compound, symmetry, case, theory, remark, result, experiment
SrB2PtO6, R-3, -, HSE06+BSE, -, binding energy of the lowest direct exciton 2.088 eV; energy of the lowest bright exciton 3.583 eV; onset of strong absorption (10 per μm) 3.436 eV, -
manganese mononitride, I4/mmm, -1% isotropic strain within the (001) plane, PET-OMat-S (machine-learned potential), -, volume 8 Å³ per atom, -
Y3Au2Pd3, P-62m, -, SG4, -, formation energy -0.8 eV per atom, -
Au2MnF6, C2/m, -, PBEsol+DMFT, -, theoretical band gap 0.0 eV, -
Ru6CoAu, Pm-3, -, SevenNet-l3i5 (machine-learned potential), -, lowest optical phonon at the zone centre (negative if imaginary) -68.44 cm⁻¹, -
B1 zinc monosulfide, -, -, DFT (PBEsol), -, reflectance at 589 nm 30.75 %; refractive index at 589 nm 3.489; extinction coefficient at 589 nm 0.008; refractive index at 193 nm 1.466; extinction coefficient at 193 nm 2.413, ZnS (phase not stated): refractive index = 2.26 (at 3000 nm)
TiMoPtSi3, Amm2, -, DFT (PBEsol), -, theoretical band gap 0.0 eV, -
In3As2Sb, P-3m1, [0001] axis strained uniaxially by +1.2%, r2SCAN meta-GGA, -, mean transverse strain -0.358 %, -
NbOF2, P4/mmm, -, MS0, -, theoretical band gap 0.0 eV, -
NaLi2AcP2, P-3m1, +0.8% uniaxial strain along [0001], DFT (PBEsol), -, onset of strong absorption (10 per μm) 1.414 eV; reflectance at 589 nm 37.72 %; refractive index at 589 nm 3.660; extinction coefficient at 589 nm 1.338; refractive index at 193 nm 1.077; extinction coefficient at 193 nm 2.286, -
Cd2SnSe3S, Cm, "Cm ordering, 67% unlike pairs", r2SCAN meta-GGA, -, volume 29 Å³ per atom, -
TiMnCo6, P4/mmm, -, MACE-MPA-0 (machine-learned potential), -, bulk modulus 152 GPa, -
SrMgPF, P4/nmm, -, GLLB-SC, doubtful, hole mass (harmonic mean over directions) 0.742 m_e, -
Al2CoCu2, I4/mmm, -, MACE-MPA-0 (machine-learned potential), -, lowest optical phonon at the zone centre (negative if imaginary) 136.8 cm⁻¹, -
Fe4CoGa5, P4/mmm, -, DFT (PBEsol), -, magnetic moment 0.2 μB per atom, -
Hf3Pd2In3, P-62m, -, rev-vdW-DF2, -, density of states within about 0.2 eV of the Fermi level 0.684 states/eV per atom, -